Formula	Case	Functional	Remark	Work function Φ of the adsorbate/substrate system [eV]
bare (111)-oriented palladium surface	reacted SiCl4 (split into Cl3Si (on Pd) and Cl (on Pd)), adsorption density 0.95 nm⁻²	r²SCAN on r²SCAN+rVV10 geometries	other products may be lower	5.64
bare (110)-oriented molybdenum surface	intact adsorbed TiBr4, adsorption density 0.89 nm⁻²	r²SCAN on r²SCAN+rVV10 geometries	partly dissociated, with a bond stretched by over 18%; at best metastable, as a reacted form is lower	4.07
(2×2)-O/Ru(0001) (0.25 ML, hcp hollow)	intact adsorbed SF4, adsorption density 0.99 nm⁻²	r²SCAN on r²SCAN+rVV10 geometries	at best metastable, as a reacted form is lower; a bond of the surface opens	5.88
NH-terminated TiN(111) (1 ML of NH on the sites of the next N layer)	intact adsorbed O3, adsorption density 1.08 nm⁻²	r²SCAN on r²SCAN+rVV10 geometries	an idealized termination; at best metastable, as a reacted form is lower; a bond of the surface opens	4.16
bare (0001)-oriented titanium surface	reacted HCOOH (split into CHO2 (on Ti) and H (on Ti)), adsorption density 0.84 nm⁻²	r²SCAN on r²SCAN+rVV10 geometries	other products may be lower	4.19
pristine C54 TiSi₂(001)	reacted TiCp(NMe2)3 (split into C6H18N3Ti (on Si and Ti) and C5H5 (on Ti)), adsorption density 0.64 nm⁻²	r²SCAN on r²SCAN+rVV10 geometries	the thin slab distorts; the surface is metastable, as it has a lower form; other products may be lower	3.19
clean NiSi(010) surface (indexed in Pnma with b as the shortest axis)	intact adsorbed SiI4, adsorption density 0.89 nm⁻²	r²SCAN on r²SCAN+rVV10 geometries	the thin slab distorts; the surface is metastable, as it has a lower form; partly dissociated, with a bond stretched by over 18%; at best metastable, as a reacted form is lower	4.58
bare (111)-oriented aluminum surface	reacted NF3 (split into N (on Al) and 3 × F (on Al)), adsorption density 0.91 nm⁻²	r²SCAN on r²SCAN+rVV10 geometries	other products may be lower	5.08
bare (111)-oriented copper surface	reacted Sn(NMe2)4 (split into C6H18N3Sn (on Cu) and C2H6N (on Cu)), adsorption density 0.67 nm⁻²	r²SCAN on r²SCAN+rVV10 geometries	other products may be lower	4.04
bare (110)-oriented tantalum surface	adsorbed product of the step WCl4* → WCl3* + Cl* (earlier: WCl5 dissociates at its bond to Cl), adsorption density 0.81 nm⁻²	r²SCAN on r²SCAN+rVV10 geometries	the product may have lower forms	4.00
clean cubic TaN(100) in a distorted geometry	intact adsorbed NMe3, adsorption density 0.65 nm⁻²	r²SCAN on r²SCAN+rVV10 geometries	the thin slab distorts; the surface is metastable, as it has a lower form	2.66
bare (111)-oriented silver surface	adsorbed product of the step N2H4 → NHNH2* + H* (N2H4 dissociates at a bond to H), adsorption density 0.87 nm⁻²	r²SCAN on r²SCAN+rVV10 geometries	the product may have lower forms	3.87
bare Rh(111)	adsorbed product of the step NH3 → NH2* + H* (NH3 dissociates at a bond to H), coverage 1.01 per nm²	r²SCAN on r²SCAN+rVV10 geometries	the product may have lower forms	4.67
bare (111)-oriented platinum surface	adsorbed product of the step GeH4 → GeH3* + H*, adsorption density 0.94 nm⁻²	r²SCAN on r²SCAN+rVV10 geometries	the program warned about the relaxation's electronic state; the product may have lower forms	5.56